Simulation summary

| Crystal | Space group | System | Theory | Remark | Result |
|---|---|---|---|---|---|
| Sc₄RhCu₂Pb | R3̄m, #166 | - | PET-OMat-S (machine-learned potential) | - | elastic constant C44 36.05 GPa; VRH Poisson's ratio 0.324; polycrystalline longitudinal sound velocity 4.354 km s⁻¹; polycrystalline transverse sound velocity 2.224 km s⁻¹; Debye temperature derived from elastic moduli 278.1 K |
| H2Mn2O3 | P-3m1 | - | rev-vdW-DF2 | not the ground state | elastic constant C44 14.50 GPa; largest on-site spin moment 4.474 Bohr magnetons; VRH Poisson's ratio 0.309 |
| AgPd₂Zn | Fm3̄m, #225 | initially I4/mmm | DFT (r2SCAN) | - | elastic constant C44 59.02 GPa; energy per atom referenced to the Fm3̄m structure 0.12 meV per atom; VRH Poisson's ratio 0.417 |
| CdAl₄Sb₄S | R3m, #160 | - | SevenNet-0 (machine-learned potential) | - | elastic constant C44 14.82 GPa; VRH Poisson's ratio 0.344; polycrystalline longitudinal sound velocity 4.107 km s⁻¹; polycrystalline transverse sound velocity 2.006 km s⁻¹; Debye temperature derived from elastic moduli 217.2 K |
| WPd4 | I4/m | - | SevenNet-l3i5 (machine-learned potential) | - | elastic constant C44 72.31 GPa; VRH Poisson's ratio 0.374; polycrystalline longitudinal sound velocity 4.532 km s⁻¹; polycrystalline transverse sound velocity 2.030 km s⁻¹; Debye temperature derived from elastic moduli 275.3 K |
| Hf₄TlGaN₂ | P6̄m2, #187 | - | PET-OMat-S (machine-learned potential) | - | elastic constant C44 89.08 GPa; VRH Poisson's ratio 0.271; polycrystalline longitudinal sound velocity 4.397 km s⁻¹; polycrystalline transverse sound velocity 2.466 km s⁻¹; Debye temperature derived from elastic moduli 321.7 K |
| HfZrSnO₆ | P3m1, #156 | - | MACE-MPA-0 (machine-learned potential) | - | elastic constant C44 167.1 GPa; VRH Poisson's ratio 0.328; polycrystalline longitudinal sound velocity 6.777 km s⁻¹; polycrystalline transverse sound velocity 3.431 km s⁻¹; Debye temperature derived from elastic moduli 512.4 K |
| ScIrFeB₂ | I4̄m2, #119 | - | MACE-MPA-0 (machine-learned potential) | - | elastic constant C44 95.01 GPa; VRH Poisson's ratio 0.303; polycrystalline longitudinal sound velocity 5.534 km s⁻¹; polycrystalline transverse sound velocity 2.944 km s⁻¹; Debye temperature derived from elastic moduli 435.6 K |
| CePdSi | P6₃/mmc, #194 | - | DFT (r2SCAN) | - | elastic constant C44 36.78 GPa; VRH Poisson's ratio 0.338; polycrystalline longitudinal sound velocity 4.619 km s⁻¹; polycrystalline transverse sound velocity 2.284 km s⁻¹; Debye temperature derived from elastic moduli 278.8 K |
| Sn₂TiS₆ | P3̄1m, #162 | - | optPBE-vdW | - | elastic constant C44 6.47 GPa; VRH Poisson's ratio 0.267 |
| Hf₂Si₅C₇ | R3m, #160 | - | PET-OMat-S (machine-learned potential) | - | elastic constant C44 23.57 GPa; VRH Poisson's ratio 0.328 |
| Ba2SrRuS6 | I4/m | - | MACE-MPA-0 (machine-learned potential) | - | elastic constant C44 17.05 GPa; VRH Poisson's ratio 0.421 |
| MgGeSe₂ | P4/mmm, #123 | - | DFT (r2SCAN) | - | elastic constant C44 34.71 GPa; VRH Poisson's ratio 0.217; polycrystalline longitudinal sound velocity 5.018 km s⁻¹; polycrystalline transverse sound velocity 3.017 km s⁻¹; Debye temperature derived from elastic moduli 358.2 K |
| Co₈NiAg | P3m1, #156 | - | SevenNet-0 (machine-learned potential) | - | elastic constant C44 42.60 GPa; VRH Poisson's ratio 0.359; polycrystalline longitudinal sound velocity 5.480 km s⁻¹; polycrystalline transverse sound velocity 2.573 km s⁻¹; Debye temperature derived from elastic moduli 379.1 K |
| Ta8Ge | I4/mmm | on the lattice of Ta8In | PET-OMat-S (machine-learned potential) | - | elastic constant C44 63.19 GPa; VRH Poisson's ratio 0.379 |
| WMoCo8Al2 | P3m1 | - | SevenNet-l3i5 (machine-learned potential) | - | elastic constant C44 24.80 GPa; VRH Poisson's ratio 0.381; polycrystalline longitudinal sound velocity 5.444 km s⁻¹; polycrystalline transverse sound velocity 2.389 km s⁻¹; Debye temperature derived from elastic moduli 349.4 K |
| NbMoF₆ | P4/mmm, #123 | - | PET-OMat-S (machine-learned potential) | - | elastic constant C44 6.04 GPa; VRH Poisson's ratio 0.355 |
| CdHgZnSe₃ | P3m1, #156 | lattice parameters set to CdHgZnS₃ values | Stillinger-Weber (force field) | - | elastic constant C44 28.60 GPa; VRH Poisson's ratio 0.351; polycrystalline longitudinal sound velocity 4.053 km s⁻¹; polycrystalline transverse sound velocity 1.944 km s⁻¹; Debye temperature derived from elastic moduli 228.4 K |
| Mo₃W₃Sn₂ | R3̄, #148 | - | SevenNet-l3i5 (machine-learned potential) | - | elastic constant C44 77.73 GPa; VRH Poisson's ratio 0.365; polycrystalline longitudinal sound velocity 4.644 km s⁻¹; polycrystalline transverse sound velocity 2.143 km s⁻¹; Debye temperature derived from elastic moduli 279.8 K |
| Pd2Ni | P-3m1 | - | PET-OMat-S (machine-learned potential) | - | elastic constant C44 58.26 GPa; VRH Poisson's ratio 0.344; polycrystalline longitudinal sound velocity 4.804 km s⁻¹; polycrystalline transverse sound velocity 2.340 km s⁻¹; Debye temperature derived from elastic moduli 325.0 K |
| V₅MoFe₄ | P4/mmm, #123 | - | PET-OMat-S (machine-learned potential) | - | elastic constant C44 65.51 GPa; VRH Poisson's ratio 0.346; polycrystalline longitudinal sound velocity 6.151 km s⁻¹; polycrystalline transverse sound velocity 2.986 km s⁻¹; Debye temperature derived from elastic moduli 430.6 K |
| Cd3MnS3Se | P4/mmm | - | PET-OMat-S (machine-learned potential) | not the ground state | elastic constant C44 32.18 GPa; VRH Poisson's ratio 0.295; polycrystalline longitudinal sound velocity 4.531 km s⁻¹; polycrystalline transverse sound velocity 2.444 km s⁻¹; Debye temperature derived from elastic moduli 295.4 K |
| La₂GaTe | R3̄m, #166 | - | SevenNet-l3i5 (machine-learned potential) | doubtful: it relaxed to a cell whose proportions differ from the given one's by over 8% | elastic constant C44 39.10 GPa; VRH Poisson's ratio 0.308; polycrystalline longitudinal sound velocity 3.475 km s⁻¹; polycrystalline transverse sound velocity 1.829 km s⁻¹; Debye temperature derived from elastic moduli 188.9 K |
| CeIrAl₄Sn₂ | P4/mmm, #123 | - | PET-OMat-S (machine-learned potential) | - | elastic constant C44 27.42 GPa; VRH Poisson's ratio 0.334; polycrystalline longitudinal sound velocity 4.153 km s⁻¹; polycrystalline transverse sound velocity 2.075 km s⁻¹; Debye temperature derived from elastic moduli 249.2 K |